Simulation summary

VFe$_{2}$Ni$_{3}$ (space group P4/mmm, #123) by MACE-MPA-0 (machine-learned potential) → formation energy from the elements -0.08 eV per atom
Ag6BiSbS4Se4 (space group P1) by r2SCAN → formation energy from the elements -0.13 eV per atom
InSnP (space group I4mm, #107) by PBEsol → formation energy from the elements 0.10 eV per atom
TaMo$_{2}$Se$_{6}$ (space group Cm, #8) by rev-vdW-DF2 → formation energy from the elements -0.72 eV per atom